interstitial F at the coincidence interface of B20 CoSi(001) with two sheets of graphene (one solute atom per 0.77 nm², matched at 4:15 surface cells, rotated by 15°, graphene strained by 0.8% and -3%) was studied in r2SCAN+rVV10 (remark: not checked against measurements; an idealized interface, with no sites tried inside the graphene; r2SCAN probably overstates its magnetism; may not be fully relaxed; the host has moments that may be an artifact; the interface was relaxed in a higher electronic state), where its segregation energy from an interstitial site in bulk CoSi (negative if bound) (most stable site) equals -5.83 eV.